{"formula": "monoclinic hafnium oxide", "sg": "P2_1/c", "case": "Y_Hf-F_O complex, charge 0, on the O site with 3 Hf at 2.04 to 2.14 Å, atom: Hf with 6 O at 2.04 to 2.22 Å and 1 F at 2.11 Å, 2.1 Å from the defect", "xc": "r²SCAN", "Bader charge of Hf (ground state) [e]": 2.65, "change in the Bader charge of Hf (from the perfect crystal) [e]": 0.00}